wurtzite BeO (P63mc, hexagonal), hydrogen substituting for oxygen, charge state +1, free-carrier scattering neglected, defect concentration 1 × 10²⁰ cm⁻³ | r²SCAN + T-matrix and Boltzmann transport (remark: this method missed its lab check on dopants that give free carriers; the defect's scattering is probably a little low) | mean phonon-defect scattering rate (3 THz): 0.73 ns⁻¹ | mean phonon-defect scattering rate (4 THz): 2.8 ns⁻¹ | mean phonon-defect scattering rate (6 THz): 87 ns⁻¹ | mean phonon-defect scattering rate (8 THz): 87 ns⁻¹ | mean phonon-defect scattering rate (12 THz): 91 ns⁻¹ | mean phonon-defect scattering rate (16 THz): 110 ns⁻¹
gas-phase dissociative ionization e⁻ + TiCp2Me → TiCpMe + Cp⁺ + 2 e⁻ | r²SCAN-D4//ωB97X-D3(BJ) (remark: not checked against measurements) | thermochemical threshold energy at 0 K: 12.13 eV